DFT results

compound	space group	method	result
YRu₂Al₁₀	Cmcm, #63	DFT-r2SCAN	reflectance (λ = 450 nm) 57 %; reflectance (λ = 550 nm) 59 %; reflectance (λ = 633 nm) 59 %; reflectance (λ = 650 nm) 58 %
In₄Sn₃Bi₂	C2/m, #12	r²SCAN+rVV10	CIE L* 92; CIELAB a* (+ red, − green) 0.00; b* 0.00; colour coordinate C* (CIELAB) 0.00
Nb₆FeAs₂	P6̄2m, #189	DFT-r2SCAN	principal component of the electric field gradient at the iron site 0.10 ×10²¹ V/m²; (V_xx − V_yy)/V_zz at the Fe site 0.00; principal component of the electric field gradient at the arsenic site 1.32 ×10²¹ V/m²; (V_xx − V_yy)/V_zz at the As site 0.00; magnitude of e²qQ/h at the As site 9.92 MHz; highest As NQR frequency 4.96 MHz
Ca3LaRh8	R3m	DFT-r2SCAN	principal component of the electric field gradient at the lanthanum site 0.64 ×10²¹ V/m²; (V_xx − V_yy)/V_zz at the La site 0.00; magnitude of e²qQ/h at the La site 3.19 MHz; highest La NQR frequency 0.685 MHz